First-principles data

α-cristobalite SiO2(101) with 4.9 single silanols per nm², surface O atom (bonded to Si, and to Hf of the adsorbate; 0.3 Å below the adsorbate-free surface's top heavy atom) beside the adsorbed product of the step O-Hf(C5H5)(NMe2)2* + HCOOH → O-Hf(C5H5)(NMe2)(O2CH)* + HNMe2 (earlier: HfCp(NMe2)3 binds at O-H and loses NMe2 as HNMe2), coverage 0.61 per nm² | r2SCAN ΔSCF on r2SCAN+rVV10 geometries (remark: its lab check passed, but had no case like this; the product may have lower forms) | O 1s core-level binding energy (CLBE, from the surface's pre-adsorption vacuum level, aligned to one measured peak): 536.39 eV | O 1s core-level shift with respect to the substrate line: -1.58 eV | initial-state contribution to the substrate-referenced oxygen 1s binding-energy shift: -0.90 eV | final-state (screening) contribution to the O 1s binding energy shift from the substrate line: -0.68 eV